First-principles data

Within r²SCAN+rVV10, FrRbPa₂Te₆ (Fm-3m, #225) is found to have a shear modulus μ of 21 GPa and a Young's modulus (Y) of 54 GPa.
Within r²SCAN+rVV10, NaSrSb (P63/mmc) is found to have a magnetization M of 0.00 μB per atom.
MgMn₈V₃W₄O₂₄ (R3, #146) was studied in r²SCAN+U, where its shear modulus μ equals 74 GPa and its Young's modulus (Y) equals 196 GPa.
SrTa₃Au (P4/nmm, #129) was studied in r2SCAN, where its average volume per atom equals 22.9 A^3/atom.
YCu₅O₄ (C2/c, #15) was studied in r²SCAN+rVV10, where its theoretical density equals 6.03 g/cc, its signed distance to the hull of all other phases (positive above) equals 48 meV per atom and its cohesive energy Ec equals 4.97 eV atom⁻¹.
Rh₅Pt (Cmmm, #65) was studied in r2SCAN, where its shear modulus μ equals 148 GPa and its Young's modulus (Y) equals 377 GPa.
Within r²SCAN+U, Mg₂FeAlMo₂O₈ (Pmma, #51) is found to have an average volume per atom of 11.0 A^3/atom.
Within r²SCAN+rVV10, nickel(II) sulfide (NiS) (Pmma, #51) is found to have a magnetization M of 0.00 μB per atom.
Mg₃NBr (R3m, #160) was studied in r2SCAN, where its magnetization M equals 0.00 μB per atom.
Within r2SCAN, CaC₂As₂ (P-1, #2) (no spin) is found to have a theoretical density of 3.74 g/cc, a cohesive energy Ec of 5.07 eV atom⁻¹ and a DOS at EF of 0.133 per eV per atom.
Within HSE06, Al₆TaV₃O₁₆ (P-1, #2) is found to have a ΔHf of -3.02 eV atom⁻¹.
Within r2SCAN, AuRhS2 (R-3m) is found to have a theoretical density of 7.96 g/cc, a signed distance to the hull of all other phases (positive above) of -71 meV per atom and a cohesive energy Ec of 4.20 eV atom⁻¹.
Within r2SCAN, Ti₆Ge (P-6m2, #187) is found to have a largest local moment of 0.61 Bohr magnetons, a spontaneous magnetization of 0.00 T and an absolute value of the spin polarization at EF of 0.00 %.
Within r2SCAN, Cr₇Ge (P4/nmm, #129) is found to have a largest local moment of 2.74 Bohr magnetons, a spontaneous magnetization of 0.23 T and an absolute value of the spin polarization at EF of 85 %.
SrGa₅Sb₃ (P-43m, #215) was studied in r²SCAN+rVV10, where its ΔHf equals -0.21 eV atom⁻¹.
Within r2SCAN, Al₂WN₄ (Cc, #9) is found to have a theoretical density of 5.36 g/cc, a signed distance to the hull of all other phases (positive above) of 117 meV per atom and a cohesive energy Ec of 5.92 eV atom⁻¹.
Within r²SCAN+rVV10, Co₂Al₂S₅ (R3m, #160) is found to have a largest local moment of 2.35 Bohr magnetons, a spontaneous magnetization of 0.00 T and a FM stabilisation energy against the most favourable competing order of -130 meV per magnetic atom.
Within r²SCAN+rVV10, Sb₂B₉N₉HBr₃ (C2, #5) is found to have an average volume per atom of 14.5 A^3/atom.
MnCrVS₃ (P6₃22, #182) was studied in r²SCAN+rVV10, where its magnetization M equals 0.17 μB per atom.
Within r²SCAN+rVV10, ordered Cs₀.₅Rb₀.₅Cu₂F₆ (I-4m2, #119) is found to have a bulk modulus K of 68 GPa.
Within r2SCAN, Mn₄CoSiB₂ (Amm2, #38) is found to have a shear modulus μ of 100 GPa and a Young's modulus (Y) of 245 GPa.
Within r²SCAN+rVV10, NiCu₄P₂ (Cmcm, #63) is found to have a ΔHf of -0.15 eV atom⁻¹.
Within r²SCAN+rVV10, the (10-11) surface of Nb4Mn4Fe9Os3Ge4 (R3) is found to have a surface energy γ of 2.57 J m⁻².
Within r2SCAN, Zr₅C₄Sb(100) (Pmma, #51) is found to have a surface energy γ of 0.02 J m⁻².